Compound, Space group, System, Method, Remark, Result
Ga3N2As, P63mc, "Si incorporated on the Ga sublattice (next to 4 N), sublattice concentration 1/24", LDA, doubtful: it includes the strain energy of another functional's geometry, substitution energy E_sub 0.10 eV
ordered Ba0.5Ca0.5Al2O4, Pm, -, PBEsol, -, onset energy of strong light absorption (abs. coeff. 10/μm) 5.251 eV; reflectivity at 589 nm 9.972 %; n at 589 nm 1.923; extinction coefficient at 589 nm 0.000; n at 193 nm 2.277; extinction coefficient at 193 nm 0.342
MnC2O6, R-3, "2D sheet, 4 layers thick", MS-B86bl, -, ionization potential 7.70 eV
RuTi2(100) surface, I4/mmm, d_slab = 7.6 Å, vdW-DF-cx, doubtful: it includes the strain energy of another functional's geometry, surface energy σ 3.00 J/m2
Mo3NbSe6Te2, P1, "Br incorporated on the Te sublattice (next to 1 Mo and 2 Nb), sublattice concentration 1/4", r²SCAN+D3(BJ), -, unit-cell edge length a 3.371 Å; b 5.841 Å; c 13.77 Å; average of the 3 shortest interatomic distances from the doping site 2.639 Å; relative change in volume per atom -1.029 %
Au2Ti(101) surface, I4/mmm, d_slab = 15.8 Å, PBEsol+DMFT, -, long-time d-shell moment in the paramagnet (maximum over sites) 0.506 Bohr magnetons; largest equal-time local magnetic moment of any d shell 1.706 Bohr magnetons; quasiparticle mass renormalization 1.444
PdLa4PSe2, P2/m, -, PET-OMAD-S (machine-learned potential), -, bulk elastic modulus 67 GPa
Nb2Ti2C3N, R-3m, -, HISS, -, DOS near E_F (about ±0.2 eV) 0.264 states/eV per atom
Cu4Ag3, P1, "neutral antisite Ag on the Cu sublattice (next to 6 Ag and 5 Cu), Cu-rich environment, 35 atoms per supercell", MACE-MPA-0 (machine-learned potential), -, energy of formation -0.12 eV
InTeH, P1, "Zr incorporated on the In sublattice (site 2 of 2), sublattice concentration 1/8", DD-r²SCANH, -, calculated energy separation between the highest filled and lowest empty states 1.094 eV; total spin magnetic moment of the cell 1 Bohr magnetons; largest on-site spin moment 0.472 Bohr magnetons
Hf2TiO6, P42/mnm, "(001) surface, 18.7 Å film", HSE06, -, surface energy σ 2.07 J/m2
Heusler AlCo2Ti, Fm-3m, "Pt incorporated on the Ti sublattice, sublattice concentration 1/8", MS0, doubtful: it includes the strain energy of another functional's geometry, substitution energy E_sub 1.28 eV
Cu2MgBaSi2, P-3m1, -, LDA, -, DOS near E_F (about ±0.4 eV) 0.459 states/eV per atom
Sc4PdAu2Ga, R-3m, "In substituting for Ga, 1 in 4", rev-vdW-DF2, -, DOS near E_F (about ±0.4 eV) 0.788 states/eV per atom
InPd3Ag3Sb, Imm2, -, HSE06, -, DOS near E_F (about ±0.4 eV) 0.304 states/eV per atom
Zn7Nb6, R-3m, "Ga incorporated on the Zn sublattice (6-fold site), sublattice concentration 1/28", HSE06, -, DOS near E_F (about ±0.4 eV) 0.413 states/eV per atom